DFT results

r2SCAN+rVV10 gives an O atom (bonded to 3 Al of the surface) of reacted H2O2 (split into H2O (on Al) and O (on Al)) on bare Al(111) (coverage 0.91 per nm²) (remark: other products may be lower) a shortest bond length O-Al (to the surface) of 1.83 Å, a longest bond length O-Al (to the surface) of 1.85 Å and a height above the adsorbate-free surface's top heavy atom of 0.8 Å.